Computed values

ωB97M-V/SMD//B3LYP-D4 with 12 explicit outer waters plus a DLPNO-CCSD(T) correction found without them run on aqueous complexation of [Pt(H2O)4]²⁺ by C2H7NO yielding [Pt(C2H7NO)(H2O)2]²⁺ + 2 H2O, ligand, in any protonation state: ethanolamine (remark: the same calculation in ωB97M-V/SMD missed its lab check; the method's mean absolute error on like measurements is 2.3 log units) finished: lg K for complex formation at 25 °C = 15.8
ωB97M-V/C-PCM//B3LYP-D4 with no outer waters run on formation of [Fe(CN)(H2O)5]²⁺ from [Fe(H2O)6]³⁺ and CN⁻ in aqueous solution with release of H2O, ligand, in any protonation state: cyanide (remark: the same calculation in ωB97M-V/SMD missed its lab check) finished: lg K for complex formation at 25 °C = 15.3
ωB97M-V/C-PCM//B3LYP-D4 with no outer waters run on aqueous equilibrium [Cu(NH3)3]⁺ + NH3 ⇌ [Cu(NH3)4]⁺ (remark: the same calculation in ωB97M-V/SMD missed its lab check) finished: lg K for complex formation at 25 °C = -1.9
ωB97M-V/SMD//B3LYP-D4 with no outer waters run on ligand exchange reaction [CoCl(H2O)5]⁺ + Cl⁻ → [CoCl2(H2O)4] + H2O in water (remark: this method missed its lab check; the method's mean absolute error on like measurements is 8.1 log units) finished: lg K for complex formation at 25 °C = 6.4, Δ_rG⦵(25 °C) = -36.6 kJ/mol
ωB97M-V/SMD//B3LYP-D4 with 12 explicit outer waters plus a DLPNO-CCSD(T) correction found without them run on the aqueous equilibrium [HfF5(H2O)2]⁻ + F⁻ ⇌ [HfF6]²⁻ + 2 H2O (remark: the same calculation in ωB97M-V/SMD missed its lab check; the method's mean absolute error on like measurements is 2.3 log units) finished: lg K for complex formation at 25 °C = 3.9
r²SCAN-D4/SMD//B3LYP-D4 with 12 explicit outer waters run on aqueous complexation of [Cu(C2H7NO)(H2O)4]²⁺ by C2H7NO yielding [Cu(C2H7NO)2(H2O)2]²⁺ + 2 H2O, ligand, in any protonation state: ethanolamine (remark: the same calculation in ωB97M-V/SMD missed its lab check; the method's mean absolute error on like measurements is 1.9 log units) finished: lg K for complex formation at 25 °C = 6.1
ωB97M-V/SMD//B3LYP-D4 with 12 explicit outer waters run on formation of [Au(C2O4)(H2O)2]⁺ from [Au(H2O)4]³⁺ and C2O4²⁻ in aqueous solution with release of 2 H2O, ligand, in any protonation state: oxalate (remark: this method missed its lab check; the method's mean absolute error on like measurements is 1.8 log units) finished: lg K for complex formation at 25 °C = 12.6, Δ_rG⦵(25 °C) = -72.0 kJ/mol
r²SCAN-D4/SMD//B3LYP-D4 with no outer waters run on conversion of aqueous [Fe(H2O)6]²⁺ to [Fe(C6H4N3)(H2O)5]⁺ by uptake of C6H4N3⁻ and loss of H2O, ligand, in any protonation state: benzotriazole (remark: the same calculation in ωB97M-V/SMD missed its lab check; the method's mean absolute error on like measurements is 8.8 log units) finished: lg K for complex formation at 25 °C = 7.7
ωB97M-V/C-PCM//B3LYP-D4 with no outer waters run on the aqueous equilibrium [CoCl3(H2O)3] + Cl⁻ ⇌ [CoCl4(H2O)2]⁻ + H2O (remark: the same calculation in ωB97M-V/SMD missed its lab check; a closed shell was kept, though an open one is lower; a structure keeps a stray imaginary mode) finished: lg K for complex formation at 25 °C = 3.0
ωB97M-V/SMD//B3LYP-D4 with 12 explicit outer waters run on inner-sphere complexation of [IrCl(H2O)5]²⁺ with Cl⁻ in water to give [IrCl2(H2O)4]⁺ and H2O (remark: this method missed its lab check; the method's mean absolute error on like measurements is 1.8 log units) finished: lg K for complex formation at 25 °C = 0.3, Δ_rG⦵(25 °C) = -1.8 kJ/mol
PBE0-D3(BJ)/SMD//B3LYP-D4 with 12 explicit outer waters run on formation of [Cr(C3H4N2)(H2O)5]³⁺ from [Cr(H2O)6]³⁺ and C3H4N2 in water with loss of H2O, ligand, in any protonation state: pyrazole (remark: the same calculation in ωB97M-V/SMD missed its lab check; the method's mean absolute error on like measurements is 2.2 log units) finished: lg K for complex formation at 25 °C = 3.8
ωB97M-V/C-PCM//B3LYP-D4 with no outer waters run on aqueous complexation of [Pb(H2O)6]²⁺ by C3H4N2 yielding [Pb(C3H4N2)(H2O)3]²⁺ + 3 H2O, ligand, in any protonation state: imidazole (remark: the same calculation in ωB97M-V/SMD missed its lab check) finished: lg K for complex formation at 25 °C = 2.8
r²SCAN-D4/SMD//B3LYP-D4 with 12 explicit outer waters run on the aqueous equilibrium [Ba(H2O)9]²⁺ + Cl⁻ ⇌ [BaCl(H2O)7]⁺ + 2 H2O (remark: the same calculation in ωB97M-V/SMD missed its lab check; the method's mean absolute error on like measurements is 1.9 log units; a structure keeps a stray imaginary mode) finished: lg K for complex formation at 25 °C = -2.5
ωB97M-V/SMD//B3LYP-D4 with 12 explicit outer waters plus a DLPNO-CCSD(T) correction found without them run on the aqueous equilibrium [Hg(H2O)6]²⁺ + C3H4N2 ⇌ [Hg(C3H4N2)(H2O)5]²⁺ + H2O, ligand, in any protonation state: pyrazole (remark: the same calculation in ωB97M-V/SMD missed its lab check; the method's mean absolute error on like measurements is 2.3 log units) finished: lg K for complex formation at 25 °C = 6.1
ωB97M-V/SMD//B3LYP-D4 with 12 explicit outer waters run on formation of [Ru(NH3)5(H2O)]³⁺ from [Ru(NH3)4(H2O)2]³⁺ and NH3 in water with loss of H2O (remark: this method missed its lab check; the method's mean absolute error on like measurements is 1.8 log units) finished: lg K for complex formation at 25 °C = 5.2, Δ_rG⦵(25 °C) = -29.4 kJ/mol
ωB97M-V/SMD//B3LYP-D4 with 12 explicit outer waters run on reaction of [Co(H2O)6]²⁺ with C6H5N3 in water to give [Co(C6H5N3)(H2O)5]²⁺ and H2O, ligand, in any protonation state: benzotriazole (remark: this method missed its lab check; the method's mean absolute error on like measurements is 1.8 log units) finished: lg K for complex formation at 25 °C = 1.1, Δ_rG⦵(25 °C) = -6.1 kJ/mol